Computed values

[CCSD(T)//ωB97X-D3(BJ)] gaseous nPrCHO, name: butanal: vertical ionization potential = 10.03 eV, adiabatic ionization energy (AIE) = 9.83 eV